First-principles data

crystal; space group; functional; remark; result
CsGaInO₄Rb; I4̄, tetragonal; DFT-PBEsol; -; total (electronic + ionic) dielectric constant 12
OPb₂SnSr; P4/mmm, tetragonal; hybrid DFT (HSE06); -; atomic volume 26 Å³ per atom
LaZrCo2Ga2; P-3m1; MACE-MPA-0 (machine-learned potential); -; atomic volume 19 Å³ per atom
Hg₄PbS₄Se; R3m, rhombohedral; DFT-PBEsol; without LO-TO splitting; top zone-centre optical mode 254 cm⁻¹